formula  symmetry  theory  atomic volume [Å³/atom]
GeGa2Se2Te2  I-4m2  SevenNet-0 (machine-learned potential)  26.2